DFT results

Calculations on a free-standing (101) slab of tetragonal (P42/nmc) HfO₂ with 6 cation layers (indexed on a 3.6 × 3.6 × 5.2 Å cell, with 2 H2O taken up on each face, doped with 2 N for O and 1 O vacancy per 45 Å² cell, dopants in the second cation layer at the face with the lower vacuum level before doping) with PBEsol on r²SCAN+rVV10 geometries (remark: the same calculation in r2SCAN+rVV10 missed its lab check; includes the doped film's leaving its phase) yield a dopant segregation energy ΔE_seg from the middle of the film (negative when favoured) of 0.026 eV per N.
Calculations on a free-standing (100) film of 6 cation layers cut from β (C2/m) Ga2O3 (indexed on a 12.2 × 3.0 × 5.8 Å cell, 2×1 cell, bare, doped with 2 N for O and 1 O vacancy per 35 Å² cell, dopants in the second cation layer) with PBEsol on r²SCAN+rVV10 geometries (remark: the same calculation in r2SCAN+rVV10 missed its lab check) yield a dopant segregation energy ΔE_seg from the middle of the film (negative when favoured) of 0.310 eV per N.
With one-shot HSE06 on r²SCAN+rVV10 orbitals and geometries, we obtain for a free-standing (101) slab of tetragonal (P42/nmc) Hf₀.₅Zr₀.₅O₂ with 6 cation layers (indexed on a 3.6 × 3.6 × 5.2 Å cell, Hf and Zr in alternate planes, bare, doped with 1 N for O and 1 F for O per 45 Å² cell, dopants in the outermost cation layer) (remark: the same calculation in r2SCAN+rVV10 missed its lab check; the doped film is only metastable; the doped film is only metastable with the dopants in the middle) a dopant segregation energy ΔE_seg from the middle of the film (negative when favoured) of -0.903 eV per N.
With r²SCAN on r²SCAN+rVV10 geometries, we obtain for a Pca2_1 ZrO₂ (001) slab in vacuum (6 cation layers) (polar axis c, 1×2 cell, with 2 × (OH⁻ added on the positive face and H⁺ added on the negative face), doped with 1 N for O and 1 F for O per 53 Å² cell, dopants in the outermost cation layer at the polarization's positive face) (remark: the same calculation in r2SCAN+rVV10 missed its lab check; includes a lasting rearrangement of the host) a dopant segregation energy ΔE_seg from the middle of the film (negative when favoured) of -1.485 eV per N.